Sr2RuNbO6 (I4122, #98), element: O, hole: whole; r2SCAN, with a whole hole; O K-edge XANES first-peak cross section (full core hole) 0.734 Mb